Calculated properties

## In₃GaP₃Sb [#160], +3% uniaxial strain along [1-100], other dimensions held
DFT-r2SCAN results
mean nearest-neighbour (NN) spacing: 2.533 Å
shortest center-to-vertex distance in the Sb coordination polyhedron: 2.632 Å
maximum first-shell bond length around antimony: 2.848 Å

## YRh₄P₃ [#123], on the lattice of CaRh4P3
DFT-r2SCAN results
mean nearest-neighbour (NN) spacing: 2.424 Å
⟨d⟩ from the Y site to its 16 NNs: 3.069 Å

## KBaBi [#216], on the lattice of KBaSb
DFT-r2SCAN results
mean nearest-neighbour (NN) spacing: 3.572 Å
⟨d⟩ from the Bi site to its 8 NNs: 3.572 Å

## Sr₂YScNi₄Zn₂ [#21], on the lattice of Sr2YScPt4Zn2
DFT-r2SCAN results
mean nearest-neighbour (NN) spacing: 2.779 Å
⟨d⟩ from the Ni site to its 5 NNs: 2.719 Å

## La₂PtS [#166], on the lattice of La2PtSe
DFT-r2SCAN results
mean nearest-neighbour (NN) spacing: 3.036 Å
⟨d⟩ from the S site to its 6 NNs: 3.125 Å

## Ca₂AsPS₆ [#146], +1% biaxial strain in the (0001) plane, other dimensions held
HSE06+D3 results
mean nearest-neighbour (NN) spacing: 2.242 Å
shortest center-to-vertex distance in the Ca coordination polyhedron: 2.847 Å
maximum first-shell bond length around calcium: 2.917 Å

## VW₂ [#139], +3% shear strain between [001] and [110]
DFT-r2SCAN results
mean nearest-neighbour (NN) spacing: 2.637 Å
shortest center-to-vertex distance in the V coordination polyhedron: 2.637 Å
maximum first-shell bond length around vanadium: 2.715 Å

## Cd₂Zn₃Se₄Te [#160], on the lattice of Mg2Zn3Se4Te
DFT-r2SCAN results
mean nearest-neighbour (NN) spacing: 2.497 Å
⟨d⟩ from the Cd site to its 4 NNs: 2.667 Å

## BaPd₂Si [#166], on the lattice of BaPd2Ga
DFT-r2SCAN results
mean nearest-neighbour (NN) spacing: 2.755 Å
⟨d⟩ from the Si site to its 6 NNs: 2.591 Å

## Cu₄ZrS₄ [#121], +1.6% biaxial strain in the (110) plane, other dimensions held
DFT-r2SCAN results
mean nearest-neighbour (NN) spacing: 2.355 Å
shortest center-to-vertex distance in the Zr coordination polyhedron: 2.412 Å
maximum first-shell bond length around zirconium: 2.421 Å

## AgNaCdSiS4 [I-4], on the lattice of AgCuCdSiS4
DFT-r2SCAN results
mean nearest-neighbour (NN) spacing: 2.239 Å
⟨d⟩ from the Na site to its 4 NNs: 2.495 Å

## NaYSe₂ [#166], on the lattice of NaInSe2
DFT-PBEsol results
mean nearest-neighbour (NN) spacing: 2.848 Å
⟨d⟩ from the Y site to its 6 NNs: 2.815 Å

## CaAg₃Ga₂ [#65], +2% biaxial strain in the (001) plane, other dimensions held
DFT-r2SCAN results
mean nearest-neighbour (NN) spacing: 2.816 Å
shortest center-to-vertex distance in the Ag coordination polyhedron: 2.729 Å
maximum first-shell bond length around silver: 3.538 Å

## LaCu [#166], on the lattice of SrCu
DFT-r2SCAN results
mean nearest-neighbour (NN) spacing: 2.781 Å
⟨d⟩ from the La site to its 6 NNs: 3.080 Å

## Ta₄CP₂N [#164], on the lattice of V4CP2N
DFT-r2SCAN results
mean nearest-neighbour (NN) spacing: 2.161 Å
⟨d⟩ from the Ta site to its 3 NNs: 2.096 Å

## TiSi₂ [#63], on the lattice of ZrSi2
DFT-r2SCAN results
mean nearest-neighbour (NN) spacing: 2.587 Å
⟨d⟩ from the Ti site to its 10 NNs: 2.815 Å